c-In2O3, vacant In site paired with H at an interstitial site, charge -1, spin 1/2, on the In site with 6 O at a mean 2.19 Å, about C1 symmetry, nucleus: In with 6 O at 2.13 to 2.26 Å, 4.77 Å from the atom with the most spin by DD-PBE0 on HSE06 geometries (remark: this charge is never the stable one) -> e²Qq/h of ¹¹⁵In -90.4 MHz, net spin within the atom's Voronoi cell 0.001 electrons
InGaZnO4 [P2/m], Ga antisite on the Zn site paired with a vacant Zn site, Ga and Zn ordered in rows, charge 0, spin 1/2, about Cs symmetry, nucleus: In with 6 O at 2.14 to 2.22 Å, 3.98 Å from the atom with the most spin by r2SCAN on HSE06 geometries (remark: this charge is never the stable one) -> e²Qq/h of ¹¹⁵In 147 MHz, net spin within the atom's Voronoi cell 0.000 electrons